Au2Pt [I4/mmm], neutral Pt_i, simulation box of 27 atoms | HSE06 (remark: doubtful) | DOS near EF (about ±0.4 eV): 0.382 states/eV per atom
famatinite-type In3GaAs4 [I-42m], neutral Ga vacancy, 32-atom cell, from the pure elements | vdW-DF (remark: doubtful: it includes the strain energy of another functional's geometry) | E_form: 2.26 eV
Sc7P3 [P63mc], neutral Vac_Sc (site 1 of 3), 40-atom supercell, Sc-rich conditions | HSE06 (remark: doubtful: it includes the strain energy of another functional's geometry) | E_form: 2.74 eV
Ni6Pd [R-3m] | PBEsol | E_f: 0.06 eV/atom
Ba2SeH2 [P-3m1], neutral H_i, supercell size: 30 atoms, reference: pure elements | vdW-DF-C09 (remark: doubtful: it includes the strain energy of another functional's geometry) | E_form: 1.32 eV
SrSnS3 [R-3] | PBEsol | mh* (harmonic average over directions): 1.286 m_e | GH: 18.07 GPa | Hill Young's modulus EH: 48.86 GPa | elastic stiffness c11: 92.78 GPa | elastic stiffness c12: 57.46 GPa
cubic WO3 | PBEsol0 | calculated largest Eg near the Fermi energy: 2.271 eV | calculated energy gap between occupied and unoccupied states: 2.271 eV; vs measured: WO3 (γ, monoclinic I): band gap 2.6 eV (298 K)
Sn2CoCe2La4 [Amm2] | PBEsol | mean bond length at the Ce site for 2-fold coordination: 3.245 Å
Pt3SnS4Se4 [Cm], sheet, 1 layer thick | LDA (remark: doubtful) | ionization potential (IP): 5.99 eV
hexagonal Sb2Te [P-3m1], Co_Sb (site 3 of 3), 1 of 24 replaced | MS-PBEl (remark: doubtful: it includes the strain energy of another functional's geometry) | substitution energy: 1.35 eV
Ag20Pd15Cu [Cm] | rVV10 | DOS near EF (about ±0.4 eV): 0.438 states/eV per atom
SrNi4Sn2, (101) film, about 8 Å thick | r2SCAN | DOS near EF (about ±0.2 eV): 0.710 states/eV per atom